DFT results

According to HSE06, a vacancy–P defect pair (Va_Si–P_Si) in 4H-SiC in P6₃mc (4H polytype, charge -2, spin 1/2, on the hexagonal site of Si and the quasi-cubic site of Si, about C1 symmetry, nucleus: C with 4 Si at 1.87 to 1.91 Å, 2.93 Å from the atom with the most spin) has a carbon-13 contact hyperfine coupling of 17.1 MHz, an anisotropic ¹³C HFC A_aniso (A∥ = A_iso + 2A_aniso) of 3.34 MHz, a site spin magnetisation (Voronoi-cell integration) of 0.031 electrons, a local s-channel spin population (PAW-sphere projection) of 0.003 electrons and a p-projected spin magnetization within the atom's PAW sphere of 0.017 electrons.

At the r²SCAN level, an In atom (neighbours O at 2.17, 2.24, 2.24, 2.24 and 2.31 Å; nearest metal Ga at 2.96 Å; 1.95 Å from the defect) with the most spin in its sphere at an O vacancy holding one H (charge 0; as H on metal; the missing O was bonded to 4 In; nearest metals In at 1.9 Å, In at 2.0 Å, In at 2.4 Å, In at 3.8 Å and In at 3.8 Å) in amorphous In-Ga-O with In:Ga = 3:1 (remark: not checked against measurements; a learned potential made the glass; it may ionize in a larger cell; this method's Ga and In couplings were 30 to 70% too small in two measured radicals; the isotropic part lacks core polarization; this form is never the stable one in HSE06) shows a ¹¹⁵In hyperfine tensor average (Axx + Ayy + Azz)/3 of 3933 MHz, a ¹¹⁵In A-tensor principal value (smallest by absolute value) of 3871 MHz, a principal value of A(¹¹⁵In) with the second-largest magnitude of 3873 MHz and a strongest principal hyperfine coupling to the indium-115 nucleus of 4055 MHz.

At the HSE06 ΔSCF on r²SCAN+rVV10 geometries level, a surface Hf atom (bonded to 6 O, and to As of the adsorbate; 1.9 Å below the adsorbate-free surface's top heavy atom) beside intact adsorbed AsH3 on hydroxylated monoclinic HfO2(-111), with 2.3 terminal OH and 2.3 bridging OH per nm² (coverage 0.76 per nm²) (remark: its lab check passed, but had no case like this; less sure for a transition metal in a compound) shows a ΔBE(Hf 4f7/2) vs. the substrate peak of 0.10 eV.

At the ωB97M-V//ωB97X-D3(BJ) level, loss of neutral NH₂ from gas-phase Cu(NH₂)⁺ to give Cu⁺ (remark: not checked against measurements) shows a 0 K dissociation energy of 2.39 eV.

At the r²SCAN+rVV10 level, an isolated slab of 6 cation layers cleaved from bulk rutile SnO₂ (P42/mnm) along the (101) plane (peroxide-type oxygen adsorption on both sides, 1 O per side per 27 Å² cell) (remark: not checked against measurements) shows a mean bond length of peroxide O bound to 2 cations (at the surface) of 2.22 Å and a mean Bader charge of peroxide O bound to 2 cations (at the surface) of -0.67 e.

At the ωB97M-V//ωB97X-D3(BJ) level, the gas-phase dissociation Ta(O)Me⁻ → TaMe + O⁻ (remark: not checked against measurements) shows a 0 K dissociation energy of 7.59 eV.

According to optB88-vdW//PBE0-D3(BJ), the gas-phase reaction CH3NHCCH → CHCNH + CH3 has an enthalpy of reaction at 298 K of 255.4 kJ/mol.

At the PBEsol with a finer k-mesh on r²SCAN+rVV10 geometries level, a shorted capacitor of polar (Pca21) Hf0.5Zr0.5O2 (111) between Ru(0001) electrodes (6 cation planes thick, ordered alloy, hcp Ru strained to fit the film, abrupt single-domain model, polarization counted from cubic fluorite, polarized from bottom to top, with one O vacancy just under cation plane 2 from the bottom (by its place in the cubic fluorite), on a site that is threefold in the bulk, one per 45 Å², neutral cell) (remark: not checked against measurements; the defect is spread over several sites) shows an energy of vacancy formation (uncorrected, O₂ reservoir at 0 K) of 4.75 eV.

According to HISS, an O vacancy with added N near the interface of orthorhombic Hf0.5Zr0.5O2(100) on amorphous SiO2 (in o-Hf₀.₅Zr₀.₅O₂, 0.3 Å away from interface 1) (remark: one site in one model; shallow levels aren't counted; the passivant doesn't stay bonded at the defect; includes a wider rearrangement of the stack) has a thermodynamically stable charge state at EF = E_VBM of orthorhombic Hf₀.₅Zr₀.₅O₂ of 4 e and a favoured charge state with the Fermi level at the conduction band edge of orthorhombic Hf₀.₅Zr₀.₅O₂ of -1 e.

At the rev-vdW-DF2//r²SCAN+rVV10 level, the reaction O-[C6H15Si]* + Ru(EtCp)2 → O-Ru(EtCp)* + [C6H15Si]EtCp (Ru(EtCp)2 = bis(ethylcyclopentadienyl)ruthenium) at a full inhibitor layer of (tert-butyl)(dimethylamino)dimethylsilane (bound by SiMe2(tBu)(NMe2) + H* → SiC6H15* + C2H7N; 0.7 per nm²) on methylated amorphous SiO2 (a model of SiOCH), with 2.8 Si-CH3 and 1.4 OH per nm² (1.45 nm² cell) (remark: not checked against measurements; a structure isn't fully relaxed; from a constrained structure, not a true saddle; one patch of a glass that a learned potential made; the slab may have a lower form) shows a ΔETS (vs. separated reactants) of 2.75 eV and an activation barrier from the adsorbed state of 3.51 eV.

According to r²SCAN + a Boltzmann-Landauer line model, a polycrystalline fcc Al interconnect line with no liner (trench aspect ratio (depth:width) of 2, 295 K, walls fully diffuse, grain size = linewidth) (remark: not checked against measurements; some of the line model's inputs missed their lab checks) has a line resistance (8 nm trench width) of 925 Ω/μm, a line resistance (10 nm trench width) of 495 Ω/μm, a line resistance (15 nm trench width) of 163 Ω/μm, a line resistance (20 nm trench width) of 75.1 Ω/μm and a line resistance (50 nm trench width) of 7.31 Ω/μm.

According to PBEsol, RhPb in P6/mmm (relaxed using the r2SCAN functional) has a G/A (ballistic) across (0001) of 0.845 ×10¹⁵ S/m², a G/A (ballistic) across (101̄0) of 0.243 ×10¹⁵ S/m², a G/A (ballistic) across (112̄0) of 0.248 ×10¹⁵ S/m² and a G/A (ballistic) across (101̄1) of 0.643 ×10¹⁵ S/m².

At the r²SCAN-D4//PBE0-D3(BJ) level, the gas-phase reaction ZrCl4 + NH3 → ZrCl3(NH2) + HCl (remark: not checked against measurements; the saddle lies below the separated products; the barrier from the reactants' complex may be much higher) shows an apparent enthalpy barrier of the single step at 298 K, relative to infinitely separated reactants of 66.2 kJ/mol.

According to r²SCAN+rVV10 + transition-state theory with a kT/h prefactor, a regular Si-O bond near the interface of HfO2/SiO2 on Si0.75Ge0.25(001) strained to Si (0.5 Å into the amorphous SiO2 from interface 1, the upper (001) face of Si0.75Ge0.25 against SiO2, total charge 0, reaction: Si-O + H2O → Si-OH + H-O) (remark: one path at one site in one model; not checked against measurements) has a log10 kf (kf in s⁻¹, ZPE-corrected) at 125 °C of -19.5 and a log10 kf (kf in s⁻¹, ZPE-corrected) at 400 °C of -6.1.

At the r²SCAN level, an In atom (with a share of the trapped electrons; neighbours O at 2.14, 2.21, 2.24 and 2.36 Å; nearest metal Ga at 2.80 Å; 1.82 Å from the defect) at an O vacancy (charge 0; the missing O was bonded to 1 In, 1 Ga and 1 Zn; nearest metals Ga at 1.6 Å, In at 1.8 Å, Zn at 1.9 Å, Zn at 3.1 Å and Zn at 3.1 Å) in amorphous InGaZnO4 of low density (5.53 g/cm³) (remark: not checked against measurements; a learned potential made the glass; includes a lasting rearrangement of the glass; with the core hole its sign may differ) shows an initial-state chemical shift of the In 1s binding energy from its mean in the defect-free film of 0.20 eV and an initial-state contribution to the In 1s binding energy shift, referenced to the same atom with no defect present of 0.04 eV.

According to LDA on r²SCAN geometries, the I1 stacking fault on (0001) in Hf in P6₃/mmc (3% out-of-plane tensile strain, with work against the resulting constant stress counted in the energy) (remark: not checked against measurements) has a fault energy per unit area of 179 mJ/m².

According to HSE06 on r²SCAN geometries, an O atom (neighbours Ga at 1.80 Å (which has 4 O), Ga at 2.08 Å (5 O), In at 2.14 Å (4 O); 3.62 Å from the defect) at an O vacancy holding one H (charge 0; as H on metal; the missing O was bonded to 2 In and 1 Ga; nearest metals Ga at 1.8 Å, In at 2.3 Å, In at 2.6 Å, In at 3.7 Å and In at 3.7 Å) in amorphous In-Ga-O with In:Ga = 1:1 (remark: a learned potential made the glass; it may ionize in a larger cell; this form is never the stable one in HSE06) has a l = 0 component of the spin population in the atom's PAW augmentation sphere of 0.011 electrons and a p-projected spin density integrated over the atomic PAW sphere of 0.070 electrons.

At the HSE06 on r²SCAN geometries level, an O atom (bonded to 1 Ga and 2 Zn; to 2 Ga and 2 Zn without the defect; 3.11 Å from the defect) at interstitial H (charge -1; as a hydroxyl; nearest metals Ga at 2.4 Å, Zn at 2.5 Å, Zn at 2.6 Å, Zn at 2.7 Å and Ga at 2.9 Å) in amorphous In-Ga-Zn-O (In:Ga:Zn = 1:3:6) (remark: such values missed their lab check; a learned potential made the glass; metals trap two of the electrons, and in HSE06 such forms are almost never as stable as charge +1; includes a lasting rearrangement of the glass) shows a ¹⁷O quadrupole coupling C_Q (eQV_zz/h) of 5.73 MHz.

At the HSE06-D3(BJ) on r²SCAN+rVV10 geometries level, monolayer SnSe2 on a polar monolayer of α-In2Se3-type In2S3 (1×1 on 1×1 cells, the polar layer strained to fit, the polar layer's dipole towards SnSe2, which lies on its fourfold side) (remark: not checked against measurements) shows an electrostatic potential step ΔV (upper minus lower vacuum) of 1.698 V.

According to HSE06 on r²SCAN+rVV10 geometries, calcium- and hafnium-codoped wurtzite GaN, with 16.7% and 16.7% of cation sites occupied, respectively (0 GPa, Ga₃₂Ca₈Hf₈N₄₈ quasirandom supercell, single configuration) (remark: this method missed its lab check) has a calculated E_gap (counting any defect levels) of 2.5 eV.

According to PBE0-D3(BJ)//ωB97X-D3(BJ), gaseous CoBr(CO)3 (name: bromotricarbonylcobalt) (remark: not checked against measurements) has a VDE (anion) of 2.51 eV.

According to HSE06, missing N atom near the interface of an Al₂O₃ film on Al₀.₂₅Ga₀.₇₅N(0001) (Al₂O₃/Al₀.₂₅Ga₀.₇₅N(0001) (Ga face) interface 1, site in the Al₀.₂₅Ga₀.₇₅N 4.0 Å from the interface, 2 Al + 2 Ga neighbours) (remark: one site in one model; this method missed its lab check) has an effective Hubbard correlation energy U of the defect at charge +2 of -0.02 eV, an effective Hubbard correlation energy U of the defect at charge +1 of 2.72 eV and an effective Hubbard correlation energy U of the defect at charge 0 of 0.25 eV.

At the HSE06 level, a vacancy–C defect pair (Va_N–C_N) in beta-Si₃N₄ (most favourable atomic arrangement for each defect charge) (remark: not checked against measurements) shows a ΔE^f (q = 0, hydrostatic, ΔV/V0 = -1.5%) of 2 meV, a ΔE^f (q = 0, hydrostatic, ΔV/V0 = +1.5%) of -22 meV, an E_form(ε_biax = -2%) − E_form(ε_biax = 0), (001) plane, q = 0 of -135 meV, an E_form(ε_biax = +2%) − E_form(ε_biax = 0), (001) plane, q = 0 of -80 meV, a change in defect formation energy at -1% strain under uniaxial stress along [100] for charge state 0, most favorable orientation of -15 meV and a change in defect formation energy at +1% strain under uniaxial stress along [100] for charge state 0, most favorable orientation of -1 meV.

According to r²SCAN, an In atom (with a share of the trapped electrons; neighbours O at 2.11, 2.23, 2.27 and 2.32 Å; nearest metal Zn at 2.53 Å; 2.53 Å from the defect) at interstitial H (charge -1; as a hydroxyl; nearest metals Zn at 2.3 Å, In at 2.5 Å, In at 2.6 Å, In at 2.6 Å and In at 2.8 Å) in amorphous In-Ga-Zn-O (In:Ga:Zn = 4:1:1) (remark: not checked against measurements; a learned potential made the glass; it may ionize in a larger cell; metals trap two of the electrons, and in HSE06 such forms are almost never as stable as charge +1; without the cell's charged background, about 0.2 eV higher per unit of positive charge; with the core hole its sign may differ) has an initial-state chemical shift of the In 1s binding energy from its mean in the defect-free film of 0.16 eV and an initial-state contribution to the In 1s binding energy shift, referenced to the same atom with no defect present of -0.47 eV.